Crystal	Case	Method	Remark	Shortest bond from adsorbate Ru to surface Ti [Å]
RuCp2 adsorbed on bare Ti(0001)	coverage 0.84 per nm², intact	rev-vdW-DF2	the program warned about an electronic state; partly dissociated, with a bond stretched by over 18%	2.22